Computed values

| Compound | Symmetry | Functional | Remark | Highest phonon wavenumber at q = 0 (without LO–TO splitting) [cm^-1] |
|---|---|---|---|---|
| BaAu2O2 | I41/amd | GGA-PBEsol | without LO-TO splitting | 543 |
| trigonal C4CrSiTi2 | P3m1 | GGA-PBEsol | without LO-TO splitting | 756 |
| hexagonal In2PtRhTi2 | P-6m2 | HSE | without LO-TO splitting | 246 |
| trigonal PbSn2Te3 | P-3m1 | r²SCAN | without LO-TO splitting | 131 |